First-principles data

crystal & symmetry & case & functional & remark & result \\
\hline
m-HfO2 & - & Y–F complex (Y_Hf–F_O), charge +1, spin 1/2, on the O site with 3 Hf at a mean 2.08 Å, about C1 symmetry, nucleus: F with 2 Hf at 2.11 to 2.26 Å and 1 Y at 2.23 Å, part of the defect, 2.82 Å from the atom with the most spin & r2SCAN on HSE06 geometries & - & net spin on the atom (in its Voronoi cell) 0.001 electrons \\
Mo3Al & Pm-3n & Cr3Si-type structure, in shear on (001) along [110], other stresses relaxed & r2SCAN meta-GGA & - & shortest Mo-Al distance (among the unstrained crystal's neighbours, at the highest stress) 2.6 Å; longest Mo-Al distance (among the unstrained crystal's neighbours, at the highest stress) 3.13 Å; shortest Mo-Mo distance (among the unstrained crystal's neighbours, at the highest stress) 2.46 Å; longest Mo-Mo distance (among the unstrained crystal's neighbours, at the highest stress) 2.66 Å \\
*CCNH → *CCN + *H over Pt(111) & - & - & r2SCAN+rVV10//rev-vdW-DF2 & not checked against measurements & reaction energy (each species adsorbed separately) -0.02 eV \\
a single Al adatom on Cu(100) under 3% of biaxial tension & - & - & transition-state theory on RPBE with r2SCAN+rVV10's prefactor & not checked against measurements; the prefactor is assumed, and may be tenfold off & rate per path of exchange with a surface atom (25 °C) 1.1e+08 s⁻¹; rate per path of exchange with a surface atom (100 °C) 9.9e+08 s⁻¹; rate per path of exchange with a surface atom (250 °C) 1.2e+10 s⁻¹; rate per path of exchange with a surface atom (400 °C) 5e+10 s⁻¹ \\
non-defective Si–O bond near the interface of HfO2/SiO2 on strained Si0.75Ge0.25(001) (lattice-matched to Si) & - & 1.7 Å into the amorphous SiO2 from interface 1, the upper (001) face of Si0.75Ge0.25 against SiO2, total charge 0, reaction: among the atoms of Si-O + H2, a step that breaks Hf-H and H-H and forms O-H and Si-H & HSE06 hybrid DFT & one path at one site in one model; a more direct path may be much lower; not checked against measurements & forward barrier 2.92 eV; reverse barrier 0.97 eV \\
single Co adatom on β-Si3N4(10-10) with 4.5 NH2 and 4.5 NH per nm² & - & unreacted adsorbed state & rev-vdW-DF2 & the same calculation in r2SCAN+rVV10 missed its lab check; may include a change of the surface itself & binding energy against the free atom (positive if bound) 1.17 eV \\
Ru(0001) surface with a 1/4 ML p(2×2) oxygen adlayer in hcp hollow sites & - & C atom (in C4H11NSi; bonded to 3 H and C; 3.3 Å above the adsorbate-free surface's top heavy atom) of reacted SiH3(NEt2) (split into C4H11NSi (on O and Ru) and 2 × H (on Ru)), surface concentration Γ = 0.99 nm⁻² & r2SCAN ΔSCF on r2SCAN+rVV10 geometries & its lab check passed, but had no case like this; other products may be lower; the hole is probably overscreened in this small cell & core-level C 1s binding energy (from the Fermi level, calibrated to one measured line) 284.96 eV \\
MoC & P-6m2 & cleavage on the (0001) plane, WC-type structure, cut between atomic planes 1.41 Å apart, with Mo outermost on one side and C on the other & r2SCAN meta-GGA & - & traction (at a rigid opening of 0.15 Å) 47.5 GPa; traction (at a rigid opening of 0.3 Å) 74.3 GPa; traction (at a rigid opening of 0.45 Å) 86.1 GPa; traction (at a rigid opening of 0.56 Å) 88.2 GPa; traction (at a rigid opening of 0.6 Å) 87.9 GPa; traction (at a rigid opening of 0.8 Å) 80.6 GPa \\
Ru on one top-plane Si site of the Si-terminated C49-TiSi2(021) surface & - & setting a < c < b, Ru not retained on the lattice site & rev-vdW-DF2 & this method missed its lab check on pure metals; the real surface would probably be partly covered by its own adatoms & substitution energy (Ru taken from solid Ru, Si returned to solid Si) 1.26 eV; segregation energy (from the like site 5.4 Å deep, negative if this site is favored) 0.00 eV \\
Nb3Al & Pm-3n & free-standing 0.49 nm thick (111) film, 7 atomic layers, both faces Al-terminated, 300 K, current along [1-21] & PBEsol + non-self-consistent spin-orbit coupling on rescaled r2SCAN geometries & not checked against measurements; very sensitive to the Fermi level & ballistic conductance per width 2.72 G₀/nm; ballistic conductance per cross-sectional area 0.436 ×10¹⁵ S/m²; ratio to the bulk's ballistic conductance per area 0.463; ratio to the bulk's conductivity (at the same constant relaxation time) 0.414 \\
bare Ni(111) surface & - & ordered monolayer of the carboxylic acid C12H25NO2 (R-COOH → RCOO* + ½ H2, R = 11-aminoundecyl), molecular coverage 5.5 nm⁻², 2 per periodic cell & BEEF-vdW on rev-vdW-DF2 geometries & this kind of calculation missed its lab check; such changes were mostly too negative & change in work function on coating -2.07 eV \\
unfunctionalized NiAl(110) & - & ordered monolayer of the thiol C12H10S (R-SH → RS* + ½ H2, R = biphenyl-4-yl), molecular coverage 4.33 nm⁻², 2 per periodic cell & rev-vdW-DF2 & not checked against measurements & reaction energy per molecule (from the uncoated surface and the gas, negative if favourable) -1.84 eV; reaction energy per area (from the uncoated surface and the gas, negative if favourable) -8.0 eV/nm²; work function of the uncoated surface 4.90 eV \\
Ir & Fm-3m, no. 225 & Ge randomly substituted for Ir, N_defects/N_sites = 12.0/100 & DFT (PBEsol) & - & density of states at the Fermi level 0.86 states/(eV atom) \\
Si(100)-2×1 fully covered by H-Si-Si-H dimers & - & one impact of a neutral 25 eV Kr atom, impinging along the normal, aimed 0.1 Å from the highest Si, with the line 0.58 Å from an H atom 1.4 Å over the top and 0.10 Å from an Si atom in the top level, surface at 0 K, depths below the host's highest atom (above it negative) & r2SCAN molecular dynamics & one trajectory, not a mean & gain in potential energy (at 435.9 fs) 13.11 eV \\
a-HfO2/a-In2O3 stack & - & O atom (bonded to 1 H at 0.98 Å and 3 In at 2.19 to 2.28 Å; bonded to the added H; 3.1 Å into the amorphous In2O3 from the interface) at an In vacancy with added 3 H (charge +6; 3.0 Å into the amorphous In2O3 from the interface) in a stack & HSE06 ΔSCF & atoms' shifts narrowly missed their lab check; one small model of the interface; includes a wider rearrangement of the stack; an unsure alignment & core-level O 1s binding-energy shift (relative to the mean line inside the amorphous In2O3 without the defect) 2.51 eV \\
ZnSe & - & Ti incorporated on the Zn sublattice, ground-state structure at each charge state q & r2SCAN meta-GGA & not checked against measurements & relaxation volume (charge 0) 8.5 Å³; slope of the formation energy with tensile biaxial strain in the (001) plane (charge 0) -28 meV/%; slope of the formation energy with tensile strain under uniaxial stress along [110] (charge 0) -14 meV/% \\